DFT results

GGA-PBEsol run on hexagonal CdMg2BN3 (P63/mmc) (remark: without LO-TO splitting) finished: top zone-centre optical mode = 1754 cm-1
r²SCAN run on trigonal SnLaSbO6 (P312) (remark: without LO-TO splitting) finished: top zone-centre optical mode = 671 cm-1
GGA-PBEsol run on cubic Pb2CsFrF6 (Fm-3m), under biaxial strain of -0.8% in the (111) plane (remark: without LO-TO splitting) finished: top zone-centre optical mode = 422 cm-1
r²SCAN run on cubic WO2 (Fm-3m) (remark: without LO-TO splitting) finished: top zone-centre optical mode = 553 cm-1
GGA-PBEsol run on rhombohedral ZnPb4S5 (R-3m) (remark: without LO-TO splitting) finished: top zone-centre optical mode = 246 cm-1
GGA-PBEsol run on orthorhombic AlGa3SbAs3 (Pmm2) (remark: without LO-TO splitting) finished: top zone-centre optical mode = 342 cm-1
GGA-PBEsol run on orthorhombic GaLaO3 (Pnma), under biaxial strain of +1.5% in the (001) plane (remark: without LO-TO splitting) finished: top zone-centre optical mode = 658 cm-1
r²SCAN run on monoclinic InSc2N3 (P2/m) (remark: without LO-TO splitting) finished: top zone-centre optical mode = 638 cm-1
GGA-PBEsol run on rhombohedral ZnCd4S2Te3 (R3m) (remark: without LO-TO splitting) finished: top zone-centre optical mode = 282 cm-1
MACE-MPA-0 (machine-learned potential) run on rhombohedral AlIn3PSb3 (R3m) (remark: without LO-TO splitting) finished: top zone-centre optical mode = 382 cm-1
vdW-DF-C09 run on trigonal Zn2In7 (P-31m), in the In7Pb2 lattice (remark: without LO-TO splitting) finished: top zone-centre optical mode = 95 cm-1
rVV10 run on monoclinic PNO2F6 (C2/m), 2 GPa (remark: without LO-TO splitting) finished: top zone-centre optical mode = 2310 cm-1